Calculations on B4 MgSe with HSE06+D3 yield a net magnetic moment of 0.00 μB/atom. Calculations on BaThPd2P2 (space group P-3m1) with r2SCAN yield a formation energy of -1.30 eV/atom. Calculations on a (332)-oriented surface of Mo8W (space group I4/mmm, no. 139) with r2SCAN yield a surface energy of 3.18 J/m2. With r2SCAN, we obtain for BiAgO2 (space group P2_1/m, no. 11) a holes' distance to the next band at their edge of 0.61 eV. With r²SCAN+rVV10, we obtain for ordered MgSiAs1.5P0.5 (space group C2, no. 5) a net magnetic moment of 0.00 μB/atom. Calculations on Y4TaN5 (space group I4) with HSE06 yield a calculated band gap of 0.00 eV. With r²SCAN+rVV10, we obtain for Bi3Au2 (space group P6_3/mmc, no. 194) a shear modulus of 9 GPa and a Young's modulus of 27 GPa. With r²SCAN+DMFT at 600 K with a fixed double counting, we obtain for GaNi15Mn4 (space group P4/mmm, no. 123) (double counting: fixed, kelvin: 600) a magnetic ions' share of the states at the poorer edge of the gap by DMFT, taken as 0 if there is no gap or a wide band sets it of 0.00 %. Calculations on MnCeBa2O5 (space group Cmc2_1, no. 36) with r²SCAN+U yield a shear modulus of 38 GPa and a Young's modulus of 100 GPa. In experiments on Na2GeSe3 (monoclinic, second modification), the density is 3.76 g/cm³ (experimental density). Calculations on Na2GeSe3 (space group P2_1/c, no. 14) with r²SCAN+rVV10 yield a density of 3.80 g/cm³, an energy above competing phases of -7 meV/atom and a cohesive energy of 3.30 eV/atom. With r2SCAN, we obtain for CdNi (space group Fd-3m, no. 227) a density of 9.33 g/cm³, an energy above competing phases of 15 meV/atom, a cohesive energy of 2.87 eV/atom and a states at Fermi level of 0.60 per eV per atom. With r2SCAN, we obtain for a (210)-oriented surface of RhBiSe (space group P2_13, no. 198) a surface energy of 0.88 J/m2. Calculations on CuB4O7 (space group Cmcm) with r²SCAN+U+rVV10 yield a net magnetic moment of 0.00 μB/atom. Calculations on ordered CsSe0.5S0.5 (space group Imm2, no. 44) with G0W0@r²SCAN (with r²SCAN's spin-orbit coupling added) yield a calculated least direct gap by G0W0 with spin-orbit coupling of 3.99 eV and a calculated excess of the least direct gap over the band gap by G0W0 with spin-orbit coupling of 0.24 eV. Calculations on Cr3Mg2O8 (space group P6_3mc, no. 186) with HSE06 yield a calculated least direct gap of 2.18 eV, a density of 4.12 g/cm³ and an energy above competing phases of 82 meV/atom. Calculations on a (10-12)-oriented surface of Al3Zr4 (space group P6/mmm, no. 191) with r2SCAN yield a work function of 3.93 eV. Calculations on A15 Mo3Si (space group Pm-3n, no. 223) with r²SCAN+rVV10 yield a bulk modulus of 270 GPa. With PBEsol, we obtain for a (310)-oriented surface of L12 Zn3Nb a surface energy of 2.29 J/m2. With r²SCAN+rVV10, we obtain for In4CdSb4Se (space group R3m, no. 160) a density of 5.62 g/cm³, an energy above competing phases of 20 meV/atom, a cohesive energy of 2.85 eV/atom and a states at Fermi level of 0.00 per eV per atom. Calculations on a (001)-oriented surface of HfSmF7 (space group P2_1, no. 4) (sites: 1) with the study of adsorption in the RPA (on RPBE's orbitals and r²SCAN's structures) yield an adsorption energy of CO in the RPA of -0.34 eV. Calculations on ZnCu3Mg2 (space group R-3m, no. 166) with r²SCAN+rVV10 yield a volume of 14.3 Å³/atom. Calculations on ZrBiO4 (space group P-1, no. 2) with r2SCAN yield a density of 7.60 g/cm³, an energy above competing phases of 44 meV/atom and a cohesive energy of 5.60 eV/atom. With the study of doping limits (r²SCAN, against HSE06's band edges), we obtain for CuMg2GaS4 (space group I-42m) a n-type doping limit below the conduction-band bottom of 0.84 eV and a p-type doping limit above the valence-band top of 0.74 eV. Calculations on Rb4SiS4 (space group P42/nmc) with HSE06 yield a calculated least direct gap of 3.85 eV and a calculated band gap with spin-orbit coupling of 3.83 eV.